zinc-blende CdS (F-43m), Pd substituting for Cd, 1 in 16 / PET-OMat-S+D3(BJ) (machine-learned potential) / substitution energy 2.37 eV
Zn6SeTe5 (Pmm2), aluminum on the zinc site (site 1 of 4), 1 in 12 / PBEsol (remark: doubtful) / substitution energy 1.02 eV
Cu3Au-type VIr3, gold on the vanadium site, 1 in 8 / r²SCAN / substitution energy 3.57 eV
HfCl2Br2 (P2/c), lanthanum on the hafnium site, 1 in 6 / rVV10 / substitution energy 0.12 eV
BaAuZn2Si (I4mm), cadmium on the zinc site, 1 in 10 / PBEsol / substitution energy 0.09 eV
MgCdZn2O4 (I-4), arsenic on the oxygen site, 1 in 16 / LDA (remark: doubtful: it includes the strain energy of another functional's geometry) / substitution energy 5.82 eV
Mg2SiO4 (P-3m1), Rh substituting for Mg (site 1 of 2), 1 in 12 / SCAN+rVV10 / substitution energy 6.51 eV
V4PS8 (F-43m), chromium on the vanadium site, 1 in 8 / PBEsol / substitution energy 0.61 eV
B20 NiSi (P213), Rh substituting for Si, 1 in 16 / optB88-vdW (remark: doubtful: it includes the strain energy of another functional's geometry) / substitution energy -2.11 eV
VCr2AlB4 (Pmmm), Zr substituting for V, 1 in 4 / HSE06 / substitution energy 1.18 eV
Ge5Si3 (P-4m2), P substituting for Ge (site 3 of 3), 1 in 20 / HSE06 (remark: doubtful: it includes the strain energy of another functional's geometry) / substitution energy 0.78 eV
BaPbSn2O6 (Pmm2), potassium on the barium site, 1 in 4 / HSE06 (remark: doubtful: it includes the strain energy of another functional's geometry) / substitution energy 5.43 eV
RuB2 (Pmmn), Al substituting for Ru, 1 in 8 / r²SCAN / substitution energy 1.77 eV
CaCuAs (P31m), cadmium on the copper site, 1 in 9 / mBEEF (remark: doubtful: it includes the strain energy of another functional's geometry) / substitution energy 0.53 eV
Sn4Ge5Si7 (P3m1), Pb substituting for Si (site 5 of 7), 1 in 21 / r2SCAN+rVV10+SOC / substitution energy 0.39 eV
Th5Pb3 (P6_3/mcm), yttrium on the thorium site (8-fold site), 1 in 20 / HSE06 / substitution energy -0.24 eV